Calculated properties

formula & symmetry & functional & remark & result & expt. \\
\hline
perovskite CaRuO3 & - & DFT (r2SCAN) & - & largest site-resolved magnetic moment 1.14 μB; μ_0M_s 0.41 T; modulus of the electron spin polarization P(EF) 100 %; lowest energy among non-FM spin configurations, referenced to FM 16.1 meV per magnetic atom & - \\
orthorhombic Cs1 Na1 Np1 S3 & Cmcm & DFT (r2SCAN) & - & largest site-resolved magnetic moment 2.99 μB & - \\
monoclinic Mo1 O6 V2 & C2/m & r2SCAN+U & - & largest site-resolved magnetic moment 1.07 μB; μ_0M_s 0.50 T; modulus of the electron spin polarization P(EF) 100 %; lowest energy among non-FM spin configurations, referenced to FM 30 meV per magnetic atom & - \\
KMn2F6 & Ima2 & r2SCAN+U & - & largest site-resolved magnetic moment 4.13 μB; μ_0M_s 0.71 T; lowest energy among non-FM spin configurations, referenced to FM 3.9 meV per magnetic atom & - \\
Eu2O2Br & P-3m1 & DFT (r2SCAN) & the magnetic order is undecided & largest site-resolved magnetic moment 6.31 μB; μ_0M_s 1.50 T; modulus of the electron spin polarization P(EF) 100 %; lowest energy among non-FM spin configurations, referenced to FM 3 meV per magnetic atom & - \\
monoclinic Cu1 Mn1 O6 Sb1 & C2/m & DFT (r2SCAN) & - & largest site-resolved magnetic moment 2.43 μB; μ_0M_s 0.00 T; lowest energy among non-FM spin configurations, referenced to FM -48 meV per magnetic atom & - \\
Ti2FeGa8 & P4/mmm & DFT (r2SCAN) & - & largest site-resolved magnetic moment 1.68 μB; μ_0M_s 0.00 T; modulus of the electron spin polarization P(EF) 0.0 %; lowest energy among non-FM spin configurations, referenced to FM -114 meV per magnetic atom & - \\
Mn3AlN & Pm-3m & DFT (r2SCAN) & - & largest site-resolved magnetic moment 2.90 μB; μ_0M_s 0.00 T; modulus of the electron spin polarization P(EF) 0.0 %; lowest energy among non-FM spin configurations, referenced to FM -68.8 meV per magnetic atom & - \\
rhombohedral Cl3 Li1 Ti1 & R3c & r2SCAN+U+rVV10 & - & largest site-resolved magnetic moment 1.57 μB; μ_0M_s 0.23 T; lowest energy among non-FM spin configurations, referenced to FM 3 meV per magnetic atom & - \\
orthorhombic Ca1 Fe1 Mo2 O8 & Immm & r2SCAN+U & the magnetic order is undecided & largest site-resolved magnetic moment 3.36 μB; μ_0M_s 0.19 T; lowest energy among non-FM spin configurations, referenced to FM 0.0 meV per magnetic atom & - \\
tetragonal Ca2 Mn4 Si4 Th1 & I4mm & DFT (r2SCAN) & - & largest site-resolved magnetic moment 3.56 μB; μ_0M_s 0.00 T; modulus of the electron spin polarization P(EF) 0.0 %; lowest energy among non-FM spin configurations, referenced to FM -183 meV per magnetic atom & - \\
orthorhombic B2 Co1 V3 & Amm2 & DFT (r2SCAN) & - & largest site-resolved magnetic moment 1.70 μB; μ_0M_s 0.02 T; modulus of the electron spin polarization P(EF) 20 %; lowest energy among non-FM spin configurations, referenced to FM -18 meV per magnetic atom & - \\
MnFeRhP & I-4 & DFT (r2SCAN) & - & largest site-resolved magnetic moment 3.38 μB; μ_0M_s 1.44 T; modulus of the electron spin polarization P(EF) 25 %; lowest energy among non-FM spin configurations, referenced to FM 19 meV per magnetic atom & - \\
rhombohedral Co1 Fe3 Y2 & R-3m & DFT (r2SCAN) & - & largest site-resolved magnetic moment 2.68 μB; μ_0M_s 0.81 T; modulus of the electron spin polarization P(EF) 16 %; lowest energy among non-FM spin configurations, referenced to FM 149 meV per magnetic atom & - \\
tetragonal Ge1 Li1 Th1 & I4/mmm & DFT (r2SCAN) & - & largest site-resolved magnetic moment 0.09 μB; μ_0M_s 0.07 T; modulus of the electron spin polarization P(EF) 39 %; lowest energy among non-FM spin configurations, referenced to FM 28 meV per magnetic atom & - \\
monoclinic Ca2 Cr1 O6 Sn1 & P21/c & DFT (PBE) & - & largest site-resolved magnetic moment 1.68 μB; μ_0M_s 0.20 T; modulus of the electron spin polarization P(EF) 100 %; lowest energy among non-FM spin configurations, referenced to FM 23 meV per magnetic atom & - \\
tetragonal Al2 Co4 Lu1 Sc1 & P4/mmm & DFT (r2SCAN) & - & largest site-resolved magnetic moment 0.99 μB; μ_0M_s 0.00 T; modulus of the electron spin polarization P(EF) 0.0 %; lowest energy among non-FM spin configurations, referenced to FM -22 meV per magnetic atom & - \\
rhombohedral La2 Mg1 O6 V1 & R-3 & r2SCAN+U & - & largest site-resolved magnetic moment 0.79 μB; μ_0M_s 0.10 T; lowest energy among non-FM spin configurations, referenced to FM 3 meV per magnetic atom & - \\
LiMn2CuP2 & P-4m2 & DFT (r2SCAN) & - & largest site-resolved magnetic moment 3.75 μB; μ_0M_s 0.00 T; lowest energy among non-FM spin configurations, referenced to FM -469.9 meV per magnetic atom & - \\
monoclinic As4 Cr3 Ni1 Sr2 & C2/m & DFT (r2SCAN) & - & largest site-resolved magnetic moment 3.05 μB; μ_0M_s 0.00 T; modulus of the electron spin polarization P(EF) 0.0 %; lowest energy among non-FM spin configurations, referenced to FM -100 meV per magnetic atom & - \\
orthorhombic Be2 Mn1 Ni3 & Cmmm & DFT (r2SCAN) & - & largest site-resolved magnetic moment 3.40 μB; μ_0M_s 0.97 T; modulus of the electron spin polarization P(EF) 14 %; lowest energy among non-FM spin configurations, referenced to FM 23 meV per magnetic atom & - \\
RbKCr2Se2 & P4mm & DFT (r2SCAN) & - & largest site-resolved magnetic moment 3.85 μB; μ_0M_s 0.00 T; modulus of the electron spin polarization P(EF) 0.0 %; lowest energy among non-FM spin configurations, referenced to FM -370 meV per magnetic atom & - \\
γ′-NbCo3 & - & DFT (r2SCAN) & - & largest site-resolved magnetic moment 0.85 μB; μ_0M_s 0.44 T; modulus of the electron spin polarization P(EF) 91 % & NbCo3 (C15, Fd-3m): saturation moment per atom = 0.128 μB \\
trigonal Cd1 F6 Mo1 Na1 & P-31c & r2SCAN+U & the magnetic order is undecided & largest site-resolved magnetic moment 1.76 μB; μ_0M_s 0.00 T; lowest energy among non-FM spin configurations, referenced to FM 0.0 meV per magnetic atom & - \\
monoclinic Cr1 Cu1 F6 & P2/c & PBE+U & - & largest site-resolved magnetic moment 2.18 μB; μ_0M_s 0.00 T; lowest energy among non-FM spin configurations, referenced to FM -146 meV per magnetic atom & - \\
orthorhombic Cu1 Mn1 & Pmna & DFT (r2SCAN) & - & largest site-resolved magnetic moment 3.75 μB; μ_0M_s 0.00 T; modulus of the electron spin polarization P(EF) 0.0 %; lowest energy among non-FM spin configurations, referenced to FM -269.4 meV per magnetic atom & - \\
tetragonal Co4 Ga1 Mn2 Si1 & P4/mmm & DFT (r2SCAN) & - & largest site-resolved magnetic moment 3.15 μB; μ_0M_s 1.19 T; modulus of the electron spin polarization P(EF) 74 %; lowest energy among non-FM spin configurations, referenced to FM 143 meV per magnetic atom & - \\
monoclinic F2 O10 Si4 V3 & C2/m & r2SCAN+rVV10 & - & largest site-resolved magnetic moment 2.17 μB; μ_0M_s 0.00 T; lowest energy among non-FM spin configurations, referenced to FM -173 meV per magnetic atom & - \\
Ca2FeNbO6 & P21/c & r2SCAN+U & - & largest site-resolved magnetic moment 3.92 μB; μ_0M_s 0.00 T; lowest energy among non-FM spin configurations, referenced to FM -190 meV per magnetic atom & - \\
Mn2PtBe2 & I4/mmm & r2SCAN+rVV10 & - & largest site-resolved magnetic moment 3.50 μB; μ_0M_s 0.00 T; modulus of the electron spin polarization P(EF) 0.0 %; lowest energy among non-FM spin configurations, referenced to FM -70 meV per magnetic atom & - \\
orthorhombic Ce1 Ir1 Si2 & Cmcm & DFT (r2SCAN) & - & largest site-resolved magnetic moment 0.67 μB; μ_0M_s 0.00 T; modulus of the electron spin polarization P(EF) 0.0 %; lowest energy among non-FM spin configurations, referenced to FM -5 meV per magnetic atom & - \\
KCrCl3 & P212121 & r2SCAN+U & - & largest site-resolved magnetic moment 3.45 μB; μ_0M_s 0.38 T; lowest energy among non-FM spin configurations, referenced to FM 1 meV per magnetic atom & - \\